First-principles data

| Formula | Symmetry | Case | Functional | ΔE vs. the undeformed cell [meV atom⁻¹] | Shear stress [GPa] |
|---|---|---|---|---|---|
| scandium cobalt iridium boride Sc₂Co₃Ir₃B₄ | P6/mmm | +1.12% shear deformation between [11̄00] and [0001] | CHGNet 0.3.0 (machine-learned potential) | 0.270 | 0.619 |